DFT results

r2SCAN meta-GGA run on YMg2Si2 (P4/mmm) finished: heat of formation = -0.43 eV/atom
r2SCAN+rVV10 run on hexagonal tantalum diboride finished: heat of formation = -0.70 eV/atom [measured: formation enthalpy -50.2 kcal/mol, or -0.726 eV/atom]
r2SCAN meta-GGA run on LiSc2Ru (Fm-3m) finished: heat of formation = -0.34 eV/atom
HSE06 hybrid DFT run on CuMg26O27 (I4/mmm) finished: heat of formation = -2.71 eV/atom
r2SCAN meta-GGA run on Zn16AsS15 (I-43m) finished: heat of formation = -0.89 eV/atom
r2SCAN+rVV10 run on AlB2-type niobium diboride (P6/mmm) finished: heat of formation = -0.78 eV/atom [measured: formation enthalpy -246.9 kJ/mol, or -0.853 eV/atom (hexagonal)]
r2SCAN meta-GGA run on ordered ZnSe0.0625S0.9375 (I-43m) finished: heat of formation = -0.97 eV/atom
r2SCAN+rVV10 run on Zn3Al (I4/mmm) finished: heat of formation = 0.04 eV/atom